First-principles data

An O atom (neighbours Ga at 1.86 Å (which has 3 O), Ga at 1.86 Å (4 O), In at 2.33 Å (5 O), Zn at 2.45 Å (5 O); 2.56 Å from the defect) at an O vacancy (charge +1; the missing O was bonded to 2 In and 1 Ga; nearest metals In at 1.7 Å, Ga at 1.9 Å, In at 2.3 Å, Ga at 3.7 Å and Ga at 3.7 Å) in amorphous InGaZnO4 was studied in HSE06 on r2SCAN geometries (remark: a learned potential made the glass; this form is never the stable one in HSE06), where its s-orbital spin population in the atom's PAW sphere equals 0.006 electrons and its n_p↑ − n_p↓ within the atomic PAW sphere equals 0.043 electrons.